Computed values

With r2SCAN on r2SCAN+rVV10 geometries, we obtain for 2H-MoS2 (P63/mmc) with Re on 4.17% of the Mo sites (7.7×10²⁰ cm⁻³) (bulk layered crystal, periodic array of neutral dopants, at the undoped r2SCAN+rVV10 lattice, no spin-orbit coupling) (remark: not checked against measurements) a mean energy of the Re d level in the conduction band relative to the VBM of 1.31 eV, an E<sub>min</sub> − E<sub>VBM</sub> for the Re d level in the conduction band of 1.17 eV, a Re d-level top in the CB (relative to VBM) of 1.44 eV, an electron occupancy of the resonant Re d level in the CB of 0.0 % and a Re site-projected character of the CB-resonant Re d state of 28 %.